Simulation summary

compound; space group; case; functional; lattice constant a [Å]; lattice constant c [Å]; mean distance from the doped site to its 4 nearest neighbours [Å]; change in volume per atom [%]
Mg2Zn3O5; I-4m2; fluorine at the oxygen position (next to 4 Mg), 20% F doping; PBEsol; 3.347; 22.43; 2.131; 5.865